DFT results

| Compound | Space group | Method | Remark | Energy per atom referenced to the Ima2 structure [meV per atom] |
|---|---|---|---|---|
| SiO2 | P6222 | DFT (r2SCAN) | doubtful: it includes the strain energy of another functional's geometry | -7.66 |